HSE12s predicts that In3AlRh2Au2Fe4Hf4 (Fmm2) has a net magnetic moment of 0.7 μB/atom.

r2SCAN meta-GGA gives NiVSi3 (P2/m) a net magnetic moment of 0.4 μB/atom.

r2SCAN meta-GGA predicts that K4IrS4 (C2/m) (remark: not the ground state) has a net magnetic moment of 0.3 μB/atom.

HSE06 hybrid DFT predicts that GaFeMo2N (P4/mmm) (remark: doubtful) has a net magnetic moment of 0.3 μB/atom.